First-principles data

Mg3Se2Te (#156) by DFT-HSE06 => calculated smallest direct gap 2.559 eV